Simulation summary

formula & symmetry & system & functional & remark & result \\
\hline
tetragonal niobium trialuminide & I4/mmm & D0₂₂ structure, uniaxial strain (not stress) normal to (001), lateral lattice constrained & DFT-PBEsol & - & true stress at 1.2% tensile strain 3.30 GPa; true stress at 3% tensile strain 7.86 GPa; true stress at 6% tensile strain 14.4 GPa; true stress at 9% tensile strain 19.8 GPa; true stress at 12% tensile strain 24.0 GPa; true stress at 15% tensile strain 27.1 GPa \\
cubic trinickel silicide & Pm-3m & L12, pulled along [100], free to relax laterally and in shear & DFT-PBEsol & past the first instability in r2SCAN & true stress at 20% tensile strain 38.7 GPa; true stress at 22.5% tensile strain 40.8 GPa; true stress at 25% tensile strain 42.1 GPa; true stress at 27.5% tensile strain 42.9 GPa; true stress at 30% tensile strain 43.2 GPa; true stress at 32.5% tensile strain 43.1 GPa \\
WC & P-6m2 & WC-type structure, under a constant hydrostatic tension of 2 GPa, in tension along [0001], other stresses relaxed, stress and strain counted from the hydrostatic state & DFT-PBEsol & past the first instability in r2SCAN & true stress at 12.5% tensile strain 80.5 GPa; true stress at 15% tensile strain 90.1 GPa; true stress at 17.5% tensile strain 97.6 GPa; true stress at 20% tensile strain 102.6 GPa; true stress at 22.5% tensile strain 105.4 GPa; true stress at 25% tensile strain 106.9 GPa \\
NiGe & Pnma & MnP-type structure, axes b < a < c, in tension along [010], other stresses relaxed & DFT-r2SCAN & - & true stress at 1% tensile strain 1.19 GPa; true stress at 2.5% tensile strain 2.89 GPa; true stress at 5% tensile strain 5.72 GPa; true stress at 7.5% tensile strain 8.58 GPa; true stress at 8.8% tensile strain 9.99 GPa; true stress at 10% tensile strain 11.3 GPa \\
cubic ruthenium metal & Fm-3m & under uniaxial strain perpendicular to (110), in-plane lattice parameters fixed & DFT-PBEsol & past the first instability in r2SCAN & true stress at 6% tensile strain 30.0 GPa; true stress at 9% tensile strain 39.7 GPa; true stress at 12% tensile strain 46.6 GPa; true stress at 15% tensile strain 51.3 GPa; true stress at 18% tensile strain 54.1 GPa; true stress at 21% tensile strain 55.3 GPa \\
cubic gallium antimonide & F-43m & relaxed [111] tensile loading at a fixed hydrostatic pressure of −2 GPa, stress and strain measured from equilibrium at that pressure & RPBE & - & true stress at 12.5% tensile strain 4.85 GPa; true stress at 13.8% tensile strain 4.72 GPa; true stress at 15% tensile strain 4.35 GPa \\
cubic BZO & Pm-3m & cubic perovskite phase, loaded in tension along [111] under uniaxial-stress conditions & DFT-r2SCAN & past the first instability in r2SCAN & true stress at 52.5% tensile strain 55.7 GPa; true stress at 55% tensile strain 55.4 GPa; true stress at 57.5% tensile strain 54.5 GPa \\
cubic silicon carbide & F-43m & tensile loading in the [221] direction, uniaxial stress state & DFT-PBEsol & - & true stress at 15% tensile strain 47.6 GPa; true stress at 17.5% tensile strain 49.2 GPa; true stress at 20% tensile strain 47.8 GPa \\
Pd2Si & P-62m & Fe2P-type structure, in tension along [2-1-10], other stresses relaxed & DFT-r2SCAN & - & true stress at 13.8% tensile strain 7.26 GPa; true stress at 14.3% tensile strain 7.29 GPa; true stress at 15% tensile strain 7.24 GPa; true stress at 17.5% tensile strain 6.71 GPa \\
rhombohedral germanium monotelluride & R3m & polar rhombohedral structure, uniaxial tension along [10-11], other stresses relaxed & DFT-PBEsol & - & true stress at 30% tensile strain 3.37 GPa; true stress at 32.5% tensile strain 3.36 GPa; true stress at 35% tensile strain 3.35 GPa; true stress at 37.5% tensile strain 3.30 GPa \\
cubic ruthenium monosilicide & Pm-3m & constant hydrostatic P = 4 GPa, tension ∥ [100], other σ_ij relaxed, σ and ε referenced to the state under P alone & DFT-PBEsol & - & true stress at 1% tensile strain 4.72 GPa; true stress at 2.5% tensile strain 11.3 GPa; true stress at 5% tensile strain 20.9 GPa; true stress at 7.5% tensile strain 27.1 GPa \\
cubic cobalt & Fm-3m & tensile loading in the [110] direction, uniaxial stress state & DFT-PBEsol & - & true stress at 1% tensile strain 3.07 GPa; true stress at 2.5% tensile strain 6.85 GPa; true stress at 5% tensile strain 11.4 GPa \\